First-principles data

When CeCsF6 (space group P42/m, tetragonal) is calculated with DFT-r2SCAN, the electron density of states mass is 13 m_e, the effective density of conduction states at 300 K is 1.2e+21 per cm³, the distance to the next conduction band of its spin is 0.00 eV, the distance to the conduction bottom of the other spin is 2.27 eV, the hole mass is 6.4 m_e and the hole density of states mass is 7.4 m_e. When TaMnBa2O6 (space group I4/mmm, tetragonal) is calculated with r2SCAN+U, the largest spin moment within a sphere is 3.34 μB. When Rh3Pt5 (space group P4/mmm) is calculated with DFT-r2SCAN, the magnetisation is 0.19 T and the spin polarisation at Fermi level is 8 %. We ran r2SCAN+U on KTl2WF6 (space group P21/c) and found that its net moment is 0.3 μB/atom. We ran DFT-r2SCAN on SnHfO4 (space group Cmmm, orthorhombic) and found that its elastic constant (C44) is 96.6 GPa, its elastic constant (C55) is 111 GPa and its elastic constant (C66) is 41.1 GPa. When Sn4O9P2 (space group P21/c, monoclinic) is calculated with DFT-r2SCAN, the elastic constant (C44) is 17.7 GPa, the elastic constant (C55) is 10.5 GPa, the elastic constant (C66) is 26.3 GPa, the elastic constant (C15) is 0.9 GPa, the elastic constant (C25) is 1.7 GPa and the elastic constant (C35) is 6.0 GPa. When SrK3F7 (space group Cm, monoclinic) is calculated with r2SCAN shifted to the HSE06 gap, the refractive index at 589 nm (at 3° from a) is 1.36, the refractive index at 589 nm (along b) is 1.37 and the refractive index at 589 nm (nearly perpendicular to the ab plane) is 1.61. We ran r2SCAN+rVV10 on C7H6BrNO (space group P21/c, monoclinic) and found that its electrons per atom (filled shells, C 2p) is 2.8, its band centre from the valence band top (filled shells, C 2p) is -4.76 eV, its electrons per atom (filled shells, H 1s) is 0.7, its band centre from the valence band top (filled shells, H 1s) is -5.97 eV, its electrons per atom (filled shells, O 2p) is 4.5 and its band centre from the valence band top (filled shells, O 2p) is -4.57 eV.